Calculated properties

Within transition-state theory on r²SCAN+rVV10 (no better than guessing on published processes), the initial uptake of HfI4 after the inhibitor (dimethylamino)trimethylsilane (100 Pa; a full layer wherever it stays) on adsorbate-free W(110) against non-crystalline Si<sub>3</sub>N<sub>4</sub> with 4.3 NH<sub>2</sub> and 4.3 NH per square nanometre (precursor gas at 10 Pa) (remark: this method missed its lab check on sticking probabilities; first steps on ideal surfaces, not a film's selectivity; one patch of a glass that a learned potential made; the slab has a lower form; this approach missed its lab check on selectivity; uptake on Si3N4 may be too high; uptake on W(110) is rough) is found to have a log10 of the uptake rate on W(110) over that on Si3N4 (150 °C) of -2.2, a log10 of the uptake rate on W(110) over that on Si3N4 (250 °C) of -2.7 and a log10 of the uptake rate on W(110) over that on Si3N4 (350 °C) of -3.0.